Calculated properties

* the reaction Ti(CH3CH(CH3)O)* → Ti* + CH3CH(CH3)O* on Si/Ti-terminated Ti5Si3(0001): harmonic transition-state theory on RPBE//rev-vdW-DF2 (remark: the program warned about an electronic state) log10 of the forward rate coefficient in s⁻¹ at 200 °C 3.9, log10 of the forward rate coefficient in s⁻¹ at 300 °C 5.4, log10 of the forward rate coefficient in s⁻¹ at 400 °C 6.4, log10(k_rev/s⁻¹) at 300 °C, per site at unit coverages 4.3
* O loss from MoO₂(acac)2* to give MoO(acac)2*, with O left adsorbed, on Mo(110) already covered by 4.6 adsorbed H per nm², 1.75 nm² cell, acac: acetylacetonate: harmonic transition-state theory on r2SCAN+rVV10//rev-vdW-DF2 (remark: the same calculation in rev-vdW-DF2 missed its lab check on clean surfaces' barriers; an adsorbed state may be short-lived; may be too fast, as any rise to the separated fragments isn't counted) log10 of the forward rate coefficient in s⁻¹ at 200 °C 10.2, log10 of the forward rate coefficient in s⁻¹ at 300 °C 10.7, log10 of the forward rate coefficient in s⁻¹ at 400 °C 11.0
* c-[CCCH₂CH₂CCCH₂CH₂]* + O* → c-[CCCH₂CH₂CCCH₂CH]* + OH* on Ir(100): harmonic transition-state theory on RPBE//rev-vdW-DF2 200 °C forward rate constant per site at unit coverages, log10(k/s⁻¹) 2.3, 300 °C forward rate constant per site at unit coverages, log10(k/s⁻¹) 4.2, 400 °C forward rate constant per site at unit coverages, log10(k/s⁻¹) 5.6, log10(k_rev/s⁻¹) at 300 °C, per site at unit coverages 2.8
* reaction Ti(N(CH3)2)2Cl2* → Ti(N(CH3)2)Cl2* + N(CH3)2* on Al-terminated Al3Ti(110) precovered with 8.6 Cl per nm², lateral cell area: 1.4 nm²: harmonic transition-state theory on r2SCAN+rVV10//rev-vdW-DF2 (remark: the same calculation in rev-vdW-DF2 missed its lab check on clean surfaces' barriers; the surface itself rearranges; may include the slab's own magnetism; the program warned about an electronic state; may include a further rebuilding of the surface; the layer is metastable; only an estimate, as no saddle converged; may be too fast, as any rise to the separated fragments isn't counted) log10 of the forward rate coefficient in s⁻¹ at 200 °C -19.4, log10 of the forward rate coefficient in s⁻¹ at 300 °C -13.3, log10 of the forward rate coefficient in s⁻¹ at 400 °C -9.1, log10 of the reactive sticking coefficient at 300 °C, neglecting site blocking by the layer -25.8
* reaction Ru(MeCp)2* → Ru(MeCp)* + (MeCp)* on Ru(0001) precovered with 7.5 CO per nm², lateral cell area: 1.59 nm²: harmonic transition-state theory on r2SCAN+rVV10//rev-vdW-DF2 (remark: the same calculation in rev-vdW-DF2 missed its lab check on clean surfaces' barriers; may be too fast, as any rise to the separated fragments isn't counted) log10 of the forward rate coefficient in s⁻¹ at 200 °C -2.3, log10 of the forward rate coefficient in s⁻¹ at 300 °C 0.3, log10 of the forward rate coefficient in s⁻¹ at 400 °C 2.2
* reaction SiHCl3* → SiCl3* + H* on Si-terminated CoSi2(111) precovered with 2.7 Me-amd per nm², 1.49 nm² cell, Me-amd: N,N'-dimethylacetamidinate: harmonic transition-state theory on r2SCAN+rVV10//rev-vdW-DF2 (remark: the same calculation in rev-vdW-DF2 missed its lab check on clean surfaces' barriers; the layer has a lower arrangement that the search missed; the barrier may be too low, as DFT didn't follow the whole path; may be too fast, as any rise to the separated fragments isn't counted) log10 of the forward rate coefficient in s⁻¹ at 200 °C 8.1, log10 of the forward rate coefficient in s⁻¹ at 300 °C 9.0, log10 of the forward rate coefficient in s⁻¹ at 400 °C 9.6, log10 of the reactive sticking coefficient at 300 °C, neglecting site blocking by the layer -3.6
* Al(Me-amd)Cl* → Al(Me-amd)* + Cl* on the Al/Ru-terminated RuAl(110) surface, Me-amd: N,N'-dimethylacetamidinate: harmonic transition-state theory on rev-vdW-DF2 (remark: this method missed its lab check on barriers) log10 of the forward rate coefficient in s⁻¹ at 200 °C 11.7, log10 of the forward rate coefficient in s⁻¹ at 300 °C 12.0, log10 of the forward rate coefficient in s⁻¹ at 400 °C 12.2, log10(k_rev/s⁻¹) at 300 °C, per site at unit coverages 12.3
* surface reaction cyclo[CCH₂CHCHCCHCHCH](ads) → cyclo[CCHCHCHCCHCHCH](ads) + H(ads) on Rh(100): harmonic transition-state theory on RPBE//rev-vdW-DF2 log10 of the forward rate coefficient in s⁻¹ at 200 °C 8.0, log10 of the forward rate coefficient in s⁻¹ at 300 °C 8.9, log10 of the forward rate coefficient in s⁻¹ at 400 °C 9.5, log10(k_rev/s⁻¹) at 300 °C, per site at unit coverages 7.1